Calculated properties

r2SCAN+rVV10 predicts that the reaction OH* + EtSH → SEt* + H2O (surface group's replacement) on anatase TiO2(001) surface hydroxylated with 4.7 singly coordinated (terminal) OH per nm² (1.28 nm² surface cell) has a zero-point vibrational contribution to the activation energy out of the adsorbed precursor state of -0.08 eV, a ZPE correction to the apparent activation barrier, measured from the separated reactants of -0.02 eV, a zero-point vibrational contribution to ΔE_ads in the pre-reaction state of 0.06 eV and a change in the reaction energy on including ZPE, for separated reactants going to separated products of 0.02 eV.
HSE predicts that Sb on Te's site in α-TeO2 (P41212) has a closest antimony–oxygen distance, charge state +1 of 1.86 angstrom, a displacement of Sb from the lattice site in charge state +1 of 0.44 angstrom, a closest antimony–oxygen distance, charge state -1 of 1.97 angstrom and a displacement of Sb from the lattice site in charge state -1 of 0.08 angstrom.
rev-vdW-DF2 on r2SCAN+rVV10 geometries gives one hafnium atom on free-standing graphene with a single carbon vacancy whose 3 rim atoms are replaced by nitrogen (remark: not checked against measurements; assumes that the spin changes freely; leaving the opening costs more) a trans-sheet penetration energy barrier measured from the as-landed position of 1.66 eV.
scalar-relativistic Hartree-Fock gives an isolated neutral H–As atom pair (lowest potential curve found, separated-atom asymptote set to zero) (remark: not checked against measurements) an energy relative to the separated atoms at R = 0.6 Å of 47.29 eV, an energy relative to the separated atoms at R = 0.7 Å of 28.33 eV, an energy relative to the separated atoms at R = 0.8 Å of 16.44 eV, an energy relative to the separated atoms at R = 0.9 Å of 8.942 eV, an energy relative to the separated atoms at R = 1 Å of 4.261 eV and an energy relative to the separated atoms at R = 1.1 Å of 1.387 eV.
CCSD(T)//ωB97X-D3(BJ) predicts that the gas-phase dissociative electron attachment e⁻ + GaCl2 → GaCl + Cl⁻ (remark: not checked against measurements) has a thermochemical threshold at 0 K of -1.57 eV.
HSE06 on r2SCAN geometries gives an O atom (bonded to 3 In and 1 Zn; 3.24 Å from the defect) at interstitial H (charge -1; as H on metal; nearest metals In at 1.8 Å, In at 2.1 Å, Ga at 2.9 Å, In at 3.6 Å and In at 3.7 Å) in amorphous In-Ga-Zn oxide (In:Ga:Zn = 10:1:1) (remark: such values missed their lab check; a learned potential made the glass; usually not the lowest form at this charge) a nuclear quadrupole coupling constant C_Q of ¹⁷O of 3.14 MHz.
r2SCAN+rVV10 predicts that the reaction O-H* + O-Hf(NEtMe)3* → (O)2Hf(NEtMe)2* + HNEtMe (later ligand exchange; following O-H* + Hf(NEtMe)4 → O-Hf(NEtMe)3* + HNEtMe; the grafted Hf is bonded to one O of the surface) on Si(100) (2×1) dimer surface, one OH and one H per dimer, OH on the same-side atom of successive dimers (1.18 nm² surface cell) (remark: this method missed its lab check on barriers; may be largely strain) has a ΔE‡ of 0.18 eV, an activation energy of the reverse reaction starting from the adsorbed products of 1.16 eV and a max(Ej − Ei) over all states i and later states j of the reaction path, including the desorbed state of 0.95 eV.
r2SCAN+rVV10 on rev-vdW-DF2 geometries predicts that an ordered monolayer of the phosphonic acid C10H6F17O3P (R-PO(OH)2 → RPO3* + H2, R = 1H,1H,2H,2H-perfluorodecyl) on clean Mo(110) single-crystal surface (2.38 molecules/nm², 1 per cell) (remark: not checked against measurements) has a monolayer formation energy per molecule from the uncoated substrate and the vapor (negative values favorable) of -4.20 eV and a WF of the uncoated surface of 4.76 eV.
r²SCAN predicts that Sr interstitial in a-Si3N4 (EF = Eg/2 above the VBM) (remark: not checked against measurements; a learned potential made the glass; no lower charge was tried; the guest binds to a flaw of the glass in some cells) has a ground-state charge state of 0.00 e.
transition-state theory on r2SCAN-D4//PBE0-D3(BJ) predicts that the gas-phase reaction SiMe3Cl + H2O → SiMe2Cl(OH) + CH4 (remark: not checked against measurements; the barrier from the reactants' complex may be much higher) has a log10 of the pseudo-first-order rate coefficient (s⁻¹) at 200 °C under 100 Pa of the co-reactant of -16.1, a log10 of the pseudo-first-order rate coefficient (s⁻¹) at 300 °C under 100 Pa of the co-reactant of -12.9 and a log10 of the pseudo-first-order rate coefficient (s⁻¹) at 400 °C under 100 Pa of the co-reactant of -10.6.
r²SCAN gives an O atom (bonded to 1 In and 2 Zn; 2.98 Å from the defect) at interstitial H (charge +1; as a hydroxyl; nearest metals Zn at 2.4 Å, Zn at 2.5 Å, In at 2.5 Å, Zn at 2.5 Å and Ga at 2.6 Å) in amorphous multicomponent oxide with In, Ga and Zn cations in a mole ratio of 5:1:6 (remark: such values missed their lab check; a learned potential made the glass; the sign means little, as η is near 1) a nuclear quadrupole coupling constant C_Q of ¹⁷O of -2.11 MHz and an EFG asymmetry parameter η of 1.
scalar-relativistic MP2 predicts that an isolated neutral Cl–Tc atom pair (lowest electronic state found, classical scattering, repulsive part of the potential, vs. center-of-mass energy) (remark: not checked against measurements) has a diffusion cross section at 100 eV of 3.80 Å², a diffusion cross section at 300 eV of 2.37 Å², a diffusion cross section at 1000 eV of 1.23 Å² and a diffusion cross section at 3000 eV of 0.595 Å².